Crystal	System	Method	Remark	Quadrupole coupling C_Q of ¹⁷O [MHz]	Field-gradient asymmetry η
amorphous form of InGaZnO4	O atom (neighbours Ga at 1.87 Å (which has 4 O), Ga at 1.87 Å (4 O), In at 2.11 Å (5 O); 2.53 Å from the defect) at an O vacancy holding one H (charge +1; as H on metal; the missing O was bonded to 3 In and 1 Ga; nearest metals In at 2.1 Å, In at 2.2 Å, Ga at 2.3 Å, In at 2.3 Å and Ga at 3.3 Å)	HSE06 on r2SCAN geometries	such values missed their lab check; a learned potential made the glass	6.53	0.10